Relaxed structures from a DFT study of interstitial Ni in Al2SbAs (P-4m2)

They can include metastable forms and reference structures, such as a clean host or a free molecule. Learned potentials proposed many of the starting structures, and made any amorphous part.

A periodic cell (Al24As12NiSb12, charge +2), relaxed in r2SCAN+rVV10 with forces of up to 0.20 eV/Å left:
49
Lattice="-4.1789 -8.3578 -5.9181 4.1789 -8.3578 5.9181 -8.3578 4.1789 5.9181" pbc="T T T"
Ni -2.85 -8.356 -3.917
As -6.316 -6.266 -2.931
Al -2.141 -12.564 -1.569
Al -6.271 -8.367 -1.599
Al -6.283 -4.165 -1.605
Al -2.142 -4.165 -1.559
Al -2.13 -8.348 -1.538
Sb -4.209 -8.354 0.016
Sb -8.357 -4.173 0.009
Sb -4.218 -4.196 0.015
Al -0.018 -10.476 1.609
Al -4.169 -10.44 1.604
Al -8.289 -6.275 1.577
Al -4.178 -6.274 1.624
Al -0.012 -6.238 1.612
Al -8.284 -2.068 1.572
Al -4.186 -2.094 1.596
Al -0.036 -14.636 1.728
Al -0.026 -2.077 1.722
As -6.262 -10.433 2.937
As -10.38 -6.259 2.938
As -10.377 -2.087 2.922
As -2.087 -10.446 2.958
As -6.256 -6.272 2.985
As -2.084 -6.267 2.954
As -6.253 -2.081 2.978
As -2.125 -2.098 2.981
Al -6.184 -12.533 4.236
Al -6.24 -8.372 4.311
Al -2.077 -8.352 4.3
Al 2.001 -8.376 4.275
Al -6.257 -4.174 4.311
Al -2.118 -4.193 4.319
Al -6.245 0.02 4.306
Sb -8.355 -8.427 5.883
Sb -0.011 -8.362 5.924
Sb -4.158 -8.348 5.903
Sb -8.355 -4.176 5.897
Sb -4.19 -4.176 5.925
Sb -0.038 -4.159 5.916
Sb -4.176 -0.003 5.917
Sb -8.354 0.067 5.889
Al -4.173 -6.268 7.502
Al -0.003 -6.262 7.495
Al -4.17 -2.088 7.508
As -6.271 -6.303 8.843
As -2.085 -6.277 8.849
As -6.269 -2.081 8.852
Sb -4.148 -4.17 11.702

A periodic cell (Al24As12NiSb12, charge +2, atomic moments summing to 1.6 μB), relaxed in r2SCAN+rVV10:
49
Lattice="-4.1789 -8.3578 -5.9181 4.1789 -8.3578 5.9181 -8.3578 4.1789 5.9181" pbc="T T T"
As -2.086 -10.478 -2.938
As -6.322 -6.268 -2.914
Al -2.096 -12.576 -1.596
Al -6.269 -8.378 -1.584
Al -2.094 -8.399 -1.604
Al -2.108 -4.154 -1.616
Al -6.262 -4.14 -1.611
Sb -4.169 -12.527 0.018
Sb -8.354 -8.354 0.009
Sb -4.179 -8.349 -0.002
Sb -12.511 -4.165 0.004
Sb -8.394 -4.152 -0.013
Sb -4.189 -4.185 -0.007
Sb -0.022 -4.184 -0.014
Al -4.146 -10.437 1.595
Al 0.043 -10.426 1.602
Al -8.393 -6.27 1.606
Al -4.165 -6.265 1.583
Al -0.029 -6.273 1.593
Al -8.282 -2.082 1.649
Al -4.143 -2.093 1.576
Al 0.019 -2.116 1.619
Al -0.08 -14.63 1.664
As -2.06 -10.448 2.932
As 2.067 -6.27 2.948
As -6.273 -6.214 2.918
As -10.446 -2.096 2.913
As -6.266 -10.44 3.001
As 2.101 -10.424 2.978
As -2.1 -6.271 2.971
As -6.212 -2.088 2.974
As -2.073 -2.085 2.955
Al -6.282 -12.609 4.253
Al -2.062 -8.377 4.292
Al -6.273 -8.279 4.252
Al 2.076 -8.322 4.317
Al -6.252 -4.167 4.336
Al -2.064 -4.176 4.312
Al -6.271 -0.013 4.342
Sb -8.321 -8.384 5.923
Sb -4.199 -8.372 5.892
Sb 0.001 -8.361 5.921
Sb -8.356 -4.177 5.897
Sb -4.149 -4.177 5.918
Ni -6.26 -10.447 5.957
Al -4.208 -6.26 7.516
Al -0.008 -6.271 7.492
Al -4.211 -2.09 7.528
As -2.099 -6.321 8.844

A periodic cell (Al24As12NiSb12, charge +4), relaxed in r2SCAN+rVV10 with forces of up to 0.10 eV/Å left:
49
Lattice="-4.1789 -8.3578 -5.9181 4.1789 -8.3578 5.9181 -8.3578 4.1789 5.9181" pbc="T T T"
As -2.064 -10.472 -2.883
As -6.307 -6.227 -2.885
Al -2.07 -12.584 -1.561
Al -2.089 -8.374 -1.592
Al -6.275 -8.336 -1.566
Al -6.3 -4.083 -1.608
Al -2.102 -4.12 -1.612
Sb -4.174 -12.522 0.02
Sb -8.358 -8.335 0.019
Sb -4.169 -8.323 0.002
Sb -12.459 -4.127 0.021
Sb -8.442 -4.087 -0.025
Sb -4.196 -4.135 -0.029
Sb -0.018 -4.15 0.016
Al -4.168 -10.402 1.619
Al 0.068 -10.419 1.627
Al -0.036 -6.259 1.636
Al -8.42 -6.232 1.622
Al -4.178 -6.224 1.607
Al -4.118 -2.053 1.618
Al -0.047 -14.62 1.734
Al -8.28 -2.05 1.693
Al 0.058 -2.085 1.675
As -2.055 -10.43 2.904
As -6.294 -6.199 2.893
As -6.287 -10.448 2.967
As 2.116 -10.388 3.007
As -2.118 -6.256 2.977
As 2.061 -6.254 2.964
As -10.404 -2.067 2.954
As -6.188 -2.062 2.974
As -2.051 -2.038 2.967
Al -6.298 -12.589 4.223
Al -6.304 -8.29 4.208
Al -2.101 -8.385 4.293
Al 2.114 -8.294 4.35
Al -6.264 -4.162 4.309
Al -2.077 -4.158 4.303
Al -6.285 -0.005 4.349
Sb -8.273 -8.405 5.949
Sb -4.258 -8.384 5.861
Sb -0.007 -8.309 5.891
Sb -4.159 -4.181 5.914
Sb -8.335 -4.15 5.908
Ni -6.243 -10.415 6.007
Al -4.221 -6.279 7.528
Al -4.237 -2.093 7.543
Al -0.007 -6.256 7.557
As -2.11 -6.325 8.85

A periodic cell (Al24As12NiSb12, charge +4, atomic moments summing to 1.5 μB), relaxed in r2SCAN+rVV10:
49
Lattice="-4.1789 -8.3578 -5.9181 4.1789 -8.3578 5.9181 -8.3578 4.1789 5.9181" pbc="T T T"
As -2.073 -10.462 -2.908
As -6.327 -6.238 -2.897
Al -2.058 -12.57 -1.59
Al -2.066 -8.381 -1.593
Al -6.29 -8.349 -1.577
Al -6.291 -4.103 -1.602
Al -2.088 -4.126 -1.602
Sb -4.159 -12.511 -0.015
Sb -8.368 -8.332 0.003
Sb -4.177 -8.321 -0.028
Sb -4.195 -4.159 -0.027
Sb -0.017 -4.159 0.004
Sb -8.43 -4.116 -0.024
Al -4.152 -10.42 1.644
Al 0.067 -10.404 1.637
Al -0.02 -6.256 1.632
Al -8.408 -6.245 1.622
Al -4.172 -6.241 1.648
Al -4.14 -2.066 1.644
Al -0.07 -14.606 1.722
Al -8.286 -2.065 1.692
Al 0.042 -2.091 1.661
As -2.054 -10.431 2.927
As -6.292 -6.186 2.915
As -6.279 -10.423 2.979
As 2.113 -10.398 3.007
As -2.1 -6.26 2.984
As 2.078 -6.253 2.959
As -10.437 -2.071 2.951
As -6.217 -2.065 2.987
As -2.062 -2.057 2.967
Al -6.294 -12.592 4.225
Al -6.286 -8.264 4.225
Al -2.088 -8.374 4.299
Al 2.111 -8.292 4.327
Al -2.076 -4.159 4.31
Al -6.254 -4.148 4.337
Al -6.281 0.009 4.352
Sb -8.305 -12.487 5.936
Sb -8.295 -8.377 5.935
Sb -4.233 -8.371 5.88
Sb 0.005 -8.341 5.891
Sb -8.341 -4.155 5.906
Sb -4.156 -4.167 5.905
Ni -6.257 -10.421 6.012
Al -4.22 -6.25 7.531
Al -0.014 -6.254 7.549
Al -4.219 -2.076 7.531
As -2.114 -6.314 8.841

A periodic cell (Al24As12NiSb12), relaxed in r2SCAN+rVV10:
49
Lattice="-4.1789 -8.3578 -5.9181 4.1789 -8.3578 5.9181 -8.3578 4.1789 5.9181" pbc="T T T"
As -6.276 -6.264 -2.956
As -2.092 -6.277 -2.955
Al -6.254 -4.138 -1.654
Al -2.097 -12.524 -1.61
Al -6.263 -8.358 -1.606
Al -2.097 -8.365 -1.613
Al -2.108 -4.139 -1.648
Sb -0.008 -12.545 -0.01
Sb -4.177 -8.36 -0.003
Sb -8.273 -4.226 0.034
Sb -4.183 -4.187 -0.021
Sb -0.079 -0.052 0.008
Ni -10.449 -3.074 0.762
Al -0.035 -14.627 1.581
Al -4.192 -10.451 1.582
Al -0.011 -10.449 1.57
Al -8.34 -6.309 1.628
Al -4.186 -6.272 1.589
Al -0.018 -6.275 1.565
Al -8.32 -2.08 1.59
Al -4.173 -2.099 1.579
Al -0.01 -2.135 1.598
As -2.096 -10.413 2.935
As -10.453 -6.267 2.942
As -2.09 -6.256 2.946
As -6.259 -10.447 2.961
As -6.251 -6.295 2.983
As -6.249 -2.095 2.965
As -2.094 -2.095 2.96
Al -2.082 -8.334 4.314
Al 2.056 -8.302 4.265
Al -6.257 -4.191 4.315
Al -2.091 -4.177 4.319
Al -6.264 0.005 4.317
Al -6.261 -12.479 4.393
Al -6.244 -8.386 4.351
Sb -4.145 -8.34 5.94
Sb 0.005 -8.347 5.921
Sb -8.357 -4.188 5.898
Sb -4.172 -4.184 5.926
Sb 0.002 -4.188 5.918
Sb -8.379 -0.019 5.883
Sb -4.17 -0.009 5.916
Al -4.154 -6.251 7.543
Al -0.019 -6.263 7.533
Al -4.164 -2.092 7.508
As -6.276 -2.053 8.837
As -6.28 -6.232 8.852
As -2.081 -6.229 8.937

A periodic cell (Al24As12NiSb12, charge -2), relaxed in r2SCAN+rVV10 with forces of up to 0.11 eV/Å left:
49
Lattice="-4.1789 -8.3578 -5.9181 4.1789 -8.3578 5.9181 -8.3578 4.1789 5.9181" pbc="T T T"
As -2.152 -10.42 -2.987
As -6.318 -6.269 -2.977
As -2.173 -6.29 -2.992
Al -2.078 -12.477 -1.612
Al -6.307 -8.35 -1.589
Al -6.272 -4.192 -1.587
Al -2.075 -4.234 -1.611
Al -1.962 -8.354 -1.492
Sb -8.425 -4.192 -0.131
Sb -4.168 -8.353 -0.036
Sb -8.388 -8.297 0.026
Sb -4.169 -4.186 0.01
Sb 0.053 -8.326 0.195
Al -0.062 -14.614 1.573
Al -4.182 -10.44 1.57
Al -4.121 -6.298 1.6
Al -8.253 -6.214 1.648
Al -8.284 -2.158 1.642
Al -4.15 -2.07 1.597
Al -0.046 -2.11 1.599
Al 0.026 -10.461 1.655
Al 0.042 -6.221 1.694
Ni -9.175 -4.197 2.391
As -6.298 -10.456 2.886
As -2.097 -10.46 2.965
As -6.163 -6.36 2.962
As -2.068 -6.256 3.009
As -2.104 -2.093 2.98
As -6.192 -2 2.95
Al -7.207 -4.179 3.692
Al -6.315 -12.545 4.222
Al -6.261 -8.417 4.298
Al -2.125 -8.368 4.337
Al 2.102 -8.353 4.309
Al -6.261 0.052 4.305
Al -2.215 -4.169 4.407
Sb -4.465 -4.172 5.754
Sb -4.217 -8.423 5.94
Sb 0.006 -8.36 5.892
Sb -8.357 -8.327 5.91
Sb -0.018 -4.168 5.889
Sb -8.354 -0.023 5.912
Sb -8.354 4.168 5.916
Al -4.224 -6.211 7.391
Al -4.197 -2.145 7.397
Al -0.04 -6.259 7.487
As -2.153 -6.27 8.801
As -6.239 -6.296 8.907
As -6.206 -2.055 8.912

A periodic cell (Al24As12NiSb12, charge +1, atomic moments summing to 0.7 μB), relaxed in r2SCAN+rVV10 with forces of up to 0.15 eV/Å left:
49
Lattice="-4.1789 -8.3578 -5.9181 4.1789 -8.3578 5.9181 -8.3578 4.1789 5.9181" pbc="T T T"
Ni -2.85 -8.357 -3.911
As -6.299 -6.269 -2.945
Al -2.127 -12.561 -1.57
Al -6.264 -8.363 -1.604
Al -6.284 -4.171 -1.606
Al -2.132 -4.163 -1.562
Al -2.112 -8.351 -1.539
Sb -4.2 -8.352 0.021
Sb -8.367 -4.175 0.006
Sb -4.214 -4.189 0.018
Al -0.011 -10.47 1.592
Al -4.171 -10.439 1.6
Al -8.307 -6.274 1.579
Al -4.179 -6.271 1.618
Al -0.008 -6.243 1.596
Al -8.304 -2.074 1.575
Al -4.184 -2.092 1.598
Al -0.021 -14.647 1.677
Al -0.017 -2.066 1.672
As -6.262 -10.434 2.94
As -10.38 -2.085 2.95
As -2.085 -10.449 2.956
As -10.383 -6.265 2.96
As -6.258 -6.27 2.979
As -2.083 -6.265 2.956
As -6.256 -2.084 2.972
As -2.111 -2.095 2.971
Al -6.211 -12.536 4.246
Al -6.258 -8.368 4.316
Al -2.085 -8.355 4.301
Al 2.005 -8.369 4.274
Al -6.264 -4.175 4.314
Al -2.109 -4.186 4.317
Al -6.258 0.012 4.312
Sb -8.357 -8.41 5.908
Sb -4.168 -8.351 5.906
Sb -0.014 -8.362 5.925
Sb -8.348 -4.175 5.918
Sb -4.187 -4.176 5.923
Sb -0.029 -4.164 5.922
Sb -4.174 -0.001 5.913
Sb -8.356 0.051 5.909
Al -4.175 -6.268 7.501
Al -0.001 -6.265 7.498
Al -4.173 -2.086 7.505
As -6.271 -6.295 8.854
As -2.084 -6.281 8.852
As -6.269 -2.08 8.859
Sb -4.167 -4.175 11.711

A periodic cell (Al24As12NiSb12, charge +3, atomic moments summing to 1 μB), relaxed in r2SCAN+rVV10:
49
Lattice="-4.1789 -8.3578 -5.9181 4.1789 -8.3578 5.9181 -8.3578 4.1789 5.9181" pbc="T T T"
As -2.077 -10.46 -2.911
As -6.33 -6.241 -2.899
Al -2.074 -12.566 -1.582
Al -6.277 -8.353 -1.572
Al -2.083 -8.38 -1.581
Al -6.273 -4.106 -1.596
Al -2.103 -4.127 -1.587
Sb -4.16 -12.512 0.005
Sb -8.367 -8.333 0.004
Sb -4.181 -8.326 -0.004
Sb -4.196 -4.161 0
Sb -0.015 -4.161 0.005
Sb -8.422 -4.12 -0.022
Al -4.142 -10.422 1.603
Al 0.061 -10.405 1.635
Al -0.022 -6.257 1.629
Al -8.403 -6.244 1.62
Al -4.168 -6.245 1.608
Al -4.139 -2.068 1.602
Al -0.075 -14.605 1.713
Al -8.29 -2.061 1.686
Al 0.033 -2.092 1.657
As -2.054 -10.428 2.932
As -6.284 -6.19 2.914
As -6.269 -10.423 2.976
As 2.108 -10.399 3.01
As -2.102 -6.256 2.981
As 2.077 -6.253 2.962
As -10.444 -2.071 2.951
As -6.215 -2.066 2.981
As -2.069 -2.061 2.967
Al -6.292 -12.588 4.23
Al -6.281 -8.267 4.229
Al -2.068 -8.367 4.306
Al 2.091 -8.292 4.341
Al -2.063 -4.16 4.319
Al -6.255 -4.149 4.334
Al -6.279 0.01 4.345
Sb -8.31 -12.492 5.938
Sb -8.3 -8.371 5.934
Sb -4.223 -8.362 5.882
Sb 0.002 -8.342 5.921
Sb -8.344 -4.157 5.909
Sb -4.156 -4.166 5.908
Ni -6.257 -10.42 6.016
Al -4.22 -6.248 7.534
Al -0.013 -6.249 7.511
Al -4.214 -2.075 7.533
As -2.11 -6.308 8.839

A periodic cell (Al24As12NiSb12, charge +2, atomic moments summing to 1.6 μB), relaxed in r2SCAN+rVV10 with forces of up to 0.21 eV/Å left:
49
Lattice="-4.1789 -8.3578 -5.9181 4.1789 -8.3578 5.9181 -8.3578 4.1789 5.9181" pbc="T T T"
As -6.31 -6.277 -3.004
As -2.09 -6.287 -2.938
Al -2.111 -8.481 -1.709
Al -2.114 -4.108 -1.701
Al -2.1 -12.576 -1.609
Al -6.291 -8.34 -1.647
Al -6.296 -4.219 -1.637
Ni -2.04 -6.296 -0.204
Sb -4.163 -8.351 -0.046
Sb -8.365 -4.182 -0.018
Sb -4.168 -4.217 -0.039
Al -8.361 -6.291 1.53
Al -0.047 -14.643 1.587
Al -4.172 -10.474 1.581
Al -0.054 -10.462 1.569
Al -4.244 -6.284 1.617
Al 0.049 -6.282 1.618
Al -8.328 -2.094 1.567
Al -4.144 -2.082 1.56
Al -0.042 -2.111 1.56
As -6.266 -10.453 2.92
As -2.102 -10.479 2.944
As -10.459 -6.359 2.876
As -2.098 -6.291 2.895
As -6.241 -2.105 2.898
As -2.089 -2.089 2.941
As -6.317 -6.288 2.958
Al -6.261 -12.545 4.28
Al -6.278 -8.389 4.299
Al -2.108 -8.406 4.292
Al 2.094 -8.358 4.307
Al -6.262 -4.163 4.261
Al -2.114 -4.175 4.276
Al -6.248 -0.032 4.253
Sb -8.386 -0.047 5.845
Sb -8.361 -8.375 5.895
Sb -4.194 -8.365 5.891
Sb -0.009 -8.364 5.869
Sb -8.393 -4.165 5.855
Sb -4.199 -4.2 5.878
Sb -0.027 -4.186 5.874
Sb -4.183 -0.024 5.88
Al -4.178 -6.279 7.47
Al -0.045 -6.278 7.474
Al -4.158 -2.108 7.46
As -6.29 -6.222 8.8
As -2.113 -6.281 8.856
As -6.228 -2.109 8.853
Sb -4.161 -4.195 11.811

A periodic cell (Al24As12NiSb12, charge +1, atomic moments summing to 0.9 μB), relaxed in r2SCAN+rVV10:
49
Lattice="-4.1789 -8.3578 -5.9181 4.1789 -8.3578 5.9181 -8.3578 4.1789 5.9181" pbc="T T T"
As -6.289 -6.275 -3.091
As -2.178 -10.422 -2.915
Al -6.315 -8.303 -1.684
Al -6.283 -4.241 -1.681
Al -2.122 -12.536 -1.599
Al -2.145 -8.296 -1.599
Al -2.101 -4.193 -1.632
Sb -0.022 -12.513 -0.026
Sb -8.341 -8.303 0.021
Sb -4.27 -8.294 -0.004
Sb -0.063 -8.348 0.007
Sb -8.313 -4.225 0.013
Sb -4.224 -4.204 -0.025
Sb -0.023 -4.166 -0.012
Ni -6.3 -6.28 0.371
Al 0.011 -14.621 1.519
Al -4.226 -10.426 1.585
Al -0.03 -10.445 1.587
Al -0.006 -6.25 1.58
Al -8.332 -2.089 1.599
Al -4.228 -2.082 1.573
Al -0.051 -2.075 1.572
Al -8.439 -6.255 1.714
Al -4.154 -6.237 1.675
As -2.128 -10.454 2.935
As 2.062 -10.45 2.947
As -10.457 -2.084 2.912
As -2.139 -2.08 2.935
As -6.268 -10.46 2.983
As -2.074 -6.258 2.985
As -6.282 -6.249 3.003
As -6.271 -2.065 2.984
Al -6.245 -12.581 4.302
Al -6.275 -8.376 4.331
Al -2.106 -8.377 4.307
Al 2.099 -8.353 4.286
Al -2.131 -4.15 4.318
Al -6.278 0.046 4.321
Al -6.31 -4.137 4.352
Sb -4.182 -8.363 5.915
Sb -0.001 -8.371 5.87
Sb -4.208 -4.161 5.929
Sb -0.036 -4.143 5.893
Al -0.043 -6.265 7.43
Al -4.207 -6.269 7.505
Al -4.166 -2.076 7.531
As -2.093 -6.273 8.838
As -6.275 -2.071 8.861
Sb -4.163 -4.186 11.799

A periodic cell (Al24As12NiSb12, charge +1, atomic moments summing to 0.9 μB), relaxed in r2SCAN+rVV10:
49
Lattice="-4.1789 -8.3578 -5.9181 4.1789 -8.3578 5.9181 -8.3578 4.1789 5.9181" pbc="T T T"
As -2.066 -10.455 -2.907
As -6.29 -6.254 -2.939
As -2.074 -6.26 -2.844
Al -2.044 -12.582 -1.596
Al -6.273 -8.355 -1.598
Al -6.287 -4.143 -1.602
Al -2.069 -8.384 -1.533
Al -2.095 -4.146 -1.52
Sb -4.147 -12.548 -0.024
Sb -4.189 -8.348 0.001
Sb -4.218 -4.172 0.025
Sb 0.006 -4.165 0.046
Sb -12.484 -4.14 0.031
Sb -8.431 -4.129 -0.024
Al -4.146 -10.456 1.545
Al 0.067 -10.461 1.621
Al -8.408 -6.251 1.578
Al -4.183 -6.269 1.593
Al -0.004 -6.277 1.615
Al -4.181 -2.079 1.598
Al 0.038 -2.079 1.641
Al 0.03 -14.619 1.706
Al -8.394 -2.075 1.661
As -6.277 -10.463 2.853
As -2.067 -10.459 2.922
As -6.298 -6.253 2.916
As 2.123 -10.441 3.011
As -2.098 -6.282 2.965
As -6.277 -2.082 2.96
As -2.083 -2.077 2.955
Al -6.301 -12.534 4.217
Al -6.273 -8.377 4.205
Al -2.079 -8.39 4.298
Al 2.112 -8.325 4.338
Al -6.277 -4.183 4.305
Al -2.064 -4.18 4.3
Al -6.301 0.007 4.316
Ni -6.259 -10.443 5.931
Sb -8.281 -8.405 5.933
Sb -4.22 -8.393 5.879
Sb 0.002 -8.36 5.914
Sb -8.326 -4.194 5.949
Sb -4.17 -4.198 5.875
Sb -4.199 0.026 5.887
Al -4.209 -2.092 7.44
Al -4.216 -6.277 7.488
Al -0.003 -6.267 7.493
As -2.113 -6.29 8.833
As -6.248 -2.1 8.861

A periodic cell (Al24As12NiSb12), relaxed in r2SCAN+rVV10 with forces of up to 0.11 eV/Å left:
49
Lattice="-4.1789 -8.3578 -5.9181 4.1789 -8.3578 5.9181 -8.3578 4.1789 5.9181" pbc="T T T"
As -6.256 -6.255 -2.947
Ni -4.178 -9.659 -2.115
Al -2.073 -12.582 -1.599
Al -6.208 -8.351 -1.612
Al -2.108 -8.358 -1.637
Al -6.249 -4.179 -1.581
Al -2.069 -4.178 -1.6
Sb -4.162 -12.499 0.003
Sb -8.305 -8.358 -0.005
Sb -0.021 -8.391 -0.022
Sb -8.356 -4.16 -0.001
Sb -4.15 -4.131 0.015
Sb -4.138 -8.33 0.093
Al -0.008 -2.1 1.53
Al 0.009 -14.664 1.613
Al 0.009 -10.472 1.584
Al -4.157 -10.444 1.639
Al -0.005 -6.303 1.578
Al -8.342 -6.25 1.573
Al -4.181 -6.196 1.62
Al -8.351 -2.079 1.605
Al -4.185 -2.025 1.591
As -10.436 -6.338 2.942
As -6.26 -10.452 2.963
As -2.058 -10.461 2.979
As -6.269 -6.27 2.966
As -2.08 -6.293 2.959
As -10.436 -2.081 2.961
As -6.256 -2.087 2.968
As -2.093 -2.14 2.963
Al -6.263 -12.541 4.306
Al -6.263 -8.365 4.322
Al -2.079 -8.37 4.323
Al 2.102 -8.364 4.292
Al -6.267 -4.181 4.325
Al -2.08 -4.212 4.328
Al -6.233 0 4.328
Sb -8.346 -8.396 5.928
Sb -4.168 -8.357 5.92
Sb 0.024 -8.307 5.912
Sb -4.171 -4.182 5.921
Sb -8.334 -0.033 5.91
Al -4.171 -6.269 7.516
Al 0.012 -6.229 7.524
Al -4.164 -2.089 7.507
As -6.266 -2.112 8.849
As -6.261 -6.28 8.87
As -2.078 -6.276 8.878
Sb -4.171 -4.18 11.809

A periodic cell (Al24As12NiSb12), relaxed in r2SCAN+rVV10 with forces of up to 0.14 eV/Å left:
49
Lattice="-4.1789 -8.3578 -5.9181 4.1789 -8.3578 5.9181 -8.3578 4.1789 5.9181" pbc="T T T"
As -6.269 -6.284 -3.001
As -2.124 -6.294 -2.982
Al -2.037 -12.558 -1.655
Al -6.253 -8.379 -1.653
Al -2.024 -8.389 -1.63
Al -6.263 -4.194 -1.641
Al -2.049 -4.195 -1.59
Sb -4.146 -8.371 -0.069
Sb -12.471 -4.211 -0.03
Sb -4.164 -4.194 -0.049
Sb -8.345 -4.143 -0.03
Al -4.166 -10.464 1.525
Al 0.001 -10.472 1.529
Al -8.341 -6.266 1.517
Al -4.155 -6.288 1.536
Al -0.009 -14.649 1.552
Al 0.035 -6.289 1.567
Al -8.339 -2.05 1.579
Al -4.151 -2.118 1.554
Al 0.031 -2.11 1.58
As -6.261 -10.477 2.873
As -2.082 -10.478 2.894
As 2.054 -10.458 2.927
As -10.405 -6.282 2.916
As -6.255 -6.282 2.88
As -2.064 -6.29 2.907
As -6.237 -2.105 2.91
As -2.066 -2.12 2.925
Al -6.233 -8.381 4.21
Al -1.981 -8.389 4.237
Al -6.229 -4.203 4.249
Al -6.228 -12.548 4.255
Al 2.172 -8.366 4.286
Al -2.069 -4.212 4.285
Al -6.259 -0.014 4.259
Sb -4.117 -8.379 5.766
Sb -8.288 -8.39 5.865
Sb 0.069 -8.39 5.872
Sb -8.298 -4.186 5.877
Sb -4.164 -4.25 5.881
Sb 0.044 -4.203 5.859
Sb -8.311 -0.016 5.91
Sb -4.162 -0.013 5.861
Al -4.165 -2.125 7.428
Al -4.163 -6.343 7.484
Al 0.017 -6.288 7.458
Ni -5.579 -8.372 7.902
As -2.065 -6.284 8.822
As -6.225 -2.119 8.829

A periodic cell (Al24As12NiSb12, charge -1, atomic moments summing to 0.2 μB), relaxed in r2SCAN+rVV10 with forces of up to 0.23 eV/Å left:
49
Lattice="-4.1789 -8.3578 -5.9181 4.1789 -8.3578 5.9181 -8.3578 4.1789 5.9181" pbc="T T T"
As -6.264 -6.281 -2.955
As -2.093 -10.519 -2.944
As -2.096 -6.251 -2.948
Al -2.092 -12.586 -1.591
Al -6.254 -8.367 -1.592
Al -2.05 -8.342 -1.622
Al -6.265 -4.184 -1.611
Al -2.086 -4.18 -1.586
Sb -4.143 -8.357 -0.01
Sb -8.363 -4.181 -0.04
Sb -4.185 -4.17 0.011
Sb 0.004 -8.324 0.107
Al -8.355 -6.275 1.525
Al 0.001 -14.602 1.602
Al 0.016 -10.453 1.624
Al -4.165 -10.446 1.591
Al -4.17 -6.265 1.593
Al 0.003 -6.19 1.642
Al -8.363 -2.144 1.623
Al -4.18 -2.079 1.608
Al 0.003 -2.052 1.606
As -6.271 -10.476 2.924
As -2.083 -10.456 2.962
As -6.265 -6.341 2.951
As -2.094 -6.271 2.974
As -6.267 -2.078 2.958
As -2.086 -2.094 2.965
Ni -8.389 -5.421 3.768
Al -6.276 -12.547 4.284
Al -6.256 -8.414 4.306
Al -2.101 -8.369 4.324
Al 2.098 -8.382 4.32
Al -6.33 -4.175 4.277
Al -2.097 -4.182 4.33
Al -6.264 0.001 4.309
Sb -8.342 -12.514 5.921
Sb -4.186 -8.41 5.933
Sb 0.004 -8.359 5.916
Sb -8.347 -8.339 5.913
Sb -4.226 -4.216 5.883
Sb -0.002 -4.188 5.93
Sb -8.343 0.035 5.927
Sb -4.176 -0.037 5.913
Al -4.184 -6.296 7.494
Al -0.001 -6.275 7.525
Al -4.188 -2.134 7.496
As -6.246 -6.288 8.891
As -2.1 -6.282 8.866
As -6.252 -2.123 8.886

A periodic cell (Al24As12NiSb12, charge -1, atomic moments summing to 0.2 μB), relaxed in r2SCAN+rVV10 with forces of up to 0.13 eV/Å left:
49
Lattice="-4.1789 -8.3578 -5.9181 4.1789 -8.3578 5.9181 -8.3578 4.1789 5.9181" pbc="T T T"
As -6.322 -6.257 -2.963
As -2.127 -10.461 -2.941
As -2.166 -6.215 -2.937
Al -2.134 -12.546 -1.61
Al -6.306 -8.345 -1.604
Al -2.117 -8.293 -1.586
Al -6.317 -4.158 -1.619
Al -2.145 -4.141 -1.583
Sb -8.42 -4.173 -0.053
Sb -0.039 -16.669 0.002
Sb -0.045 -12.5 -0.008
Sb -4.218 -8.326 0.009
Sb -4.243 -4.142 0.012
Sb -0.041 -4.128 0.007
Sb -0.024 -8.333 0.094
Al -8.422 -6.274 1.502
Al -0.056 -14.577 1.597
Al -4.228 -10.427 1.592
Al -0.041 -10.446 1.631
Al -4.255 -6.229 1.609
Al -0.06 -6.203 1.612
Al -4.218 -2.042 1.596
Al -0.031 -2.034 1.604
Al -8.414 -2.185 1.667
As -6.332 -10.434 2.927
As -2.144 -10.425 2.96
As 2.059 -10.432 2.974
As -6.346 -6.296 2.971
As -2.158 -6.251 2.967
As 2.041 -6.268 2.954
As -2.126 -2.07 2.953
As -6.296 -2.026 2.956
Ni -8.431 -5.121 3.585
Al -6.336 -12.508 4.276
Al -6.302 -8.374 4.319
Al -2.169 -8.341 4.333
Al 2.048 -8.342 4.312
Al -2.138 -4.159 4.32
Al -6.346 -4.114 4.278
Al -6.322 0.047 4.304
Sb -0.048 -8.327 5.902
Sb -4.256 -4.201 5.885
Sb -0.04 -4.16 5.918
Sb -4.229 -0.034 5.897
Sb -4.241 -8.429 5.961
Al -4.241 -6.291 7.488
Al -0.057 -6.248 7.513
Al -4.244 -2.119 7.495
As -2.157 -6.242 8.857

A periodic cell (Al24As12NiSb12, charge -1, atomic moments summing to 0.2 μB), relaxed in r2SCAN+rVV10 with forces of up to 0.21 eV/Å left:
49
Lattice="-4.1789 -8.3578 -5.9181 4.1789 -8.3578 5.9181 -8.3578 4.1789 5.9181" pbc="T T T"
As -6.267 -6.245 -2.95
Ni -4.177 -9.603 -2.135
Al -2.062 -12.587 -1.609
Al -2.127 -8.35 -1.637
Al -6.206 -8.338 -1.625
Al -6.256 -4.176 -1.585
Al -2.071 -4.176 -1.608
Sb 0.008 -12.581 0.022
Sb -4.161 -12.505 -0.012
Sb -8.306 -8.355 -0.016
Sb -0.026 -8.387 -0.032
Sb -8.356 -4.166 0.009
Sb -4.154 -4.142 0.007
Sb -4.156 -8.33 0.11
Al 0.002 -2.083 1.535
Al 0.005 -14.676 1.625
Al -4.155 -10.451 1.637
Al 0.005 -10.466 1.582
Al -8.342 -6.264 1.59
Al 0.002 -6.305 1.58
Al -4.166 -6.196 1.633
Al -8.352 -2.073 1.604
Al -4.174 -2.051 1.607
As -2.055 -10.461 2.978
As -6.259 -10.449 2.965
As -10.435 -6.337 2.956
As -6.265 -6.268 2.966
As -2.065 -6.301 2.963
As -2.083 -2.157 2.968
As -10.435 -2.075 2.96
As -6.261 -2.089 2.961
Al -6.257 -12.54 4.306
Al -6.269 -8.36 4.323
Al -2.069 -8.376 4.321
Al 2.091 -8.366 4.285
Al -6.261 -4.179 4.323
Al -2.087 -4.224 4.319
Al -6.243 -0.006 4.325
Sb -4.165 -8.352 5.914
Sb 0.025 -8.328 5.925
Sb -4.17 -4.181 5.928
Sb -8.341 -0.026 5.917
Al -4.17 -6.269 7.522
Al 0.01 -6.231 7.518
Al -4.16 -2.081 7.51
As -6.262 -2.114 8.847
As -6.266 -6.279 8.866
As -2.076 -6.277 8.879
Sb -4.175 -4.176 11.797
